DFT results

amorphous HfO2 with 6.7×10¹⁴ OH/cm², reaction [C11H19O2]* + HfCp(NMe2)3 → NMe2* + [C11H19O2]Hf(C5H5)(NMe2)2* (HfCp(NMe2)3 = (cyclopentadienyl)tris(dimethylamido)hafnium) at a full inhibitor layer of 2,2,6,6-tetramethyl-3,5-heptanedione (enol) (bound by Hthd + OH* → C11H19O2* + H2O; 1.7 per nm²), less one molecule per cell,, 1.19 nm² supercell, gas pressure 10 Pa by transition-state theory on HSE06-D3(BJ)//r²SCAN+rVV10 (remark: not checked against measurements; a product has no bond to the surface, and might desorb; from a constrained structure, not a true saddle; one patch of a glass that a learned potential made; with estimated vibrations) -> log10(r_net / s⁻¹) per site at 150 °C, competing reactions neglected -22.6, log10(r_net / s⁻¹) per site at 250 °C, competing reactions neglected -19.0, log10(r_net / s⁻¹) per site at 350 °C, competing reactions neglected -16.6
bare W(110) surface, reaction Si2Cl6 → Si(SiCl3)Cl2* + Cl* at a full inhibitor layer of aniline (bound by aniline → C6H6N* + ½ H2; 2.0 per nm²), less one molecule per cell,, 1.48 nm² supercell, gas pressure 10 Pa by transition-state theory on rev-vdW-DF2//r²SCAN+rVV10 (remark: not checked against measurements; an upper limit; other bonds change too; with estimated vibrations) -> log10(r_net / s⁻¹) per site at 250 °C, competing reactions neglected 4.1, log10(r_net / s⁻¹) per site at 400 °C, competing reactions neglected 4.1, log10(r_net / s⁻¹) per site at 550 °C, competing reactions neglected 4.0